[r2SCAN+rVV10, from the optical spectrum] CoSeI (Pmmn): plasma energy of the free electrons = 2.03 eV
[r2SCAN, from the optical spectrum] Sc2PtAu (P4/mmm): plasma energy of the free electrons = 6.37 eV
[PBEsol, from the optical spectrum] Cd₂AgPd (Fm3̄m), wavelength: 633, thickness: 10: plasma energy of the free electrons = 8.63 eV
[r2SCAN, from the optical spectrum] UB₂C (R3̄m), wavelength: 633, thickness: 10: plasma energy of the free electrons = 1.83 eV
[PBE, from the optical spectrum] MgPtSi (Pnma), wavelength: 633, thickness: 10: plasma energy of the free electrons = 5.07 eV
[r2SCAN, from the optical spectrum] PtPdLi₂ (P6̄m2), wavelength: 633, thickness: 10: plasma energy of the free electrons = 6.62 eV
[r2SCAN, from the optical spectrum] Zn₅Li₇Ge₃ (P3m1): plasma energy of the free electrons = 3.46 eV
[r2SCAN, from the optical spectrum] Al₄Ca₃Si₄ (Immm): plasma energy of the free electrons = 4.53 eV
[r2SCAN, from the optical spectrum] PdSeS (P2₁3), wavelength: 633, thickness: 10: plasma energy of the free electrons = 3.44 eV
[r2SCAN, from the optical spectrum] SnPt₂Y (P6₃/mmc): plasma energy of the free electrons = 4.79 eV
[r2SCAN, from the optical spectrum] AgPd₅P (P4/mmm): plasma energy of the free electrons = 5.05 eV
[r2SCAN, from the optical spectrum] Cu₄Li₉Cl₇ (Cmmm): plasma energy of the free electrons = 2.98 eV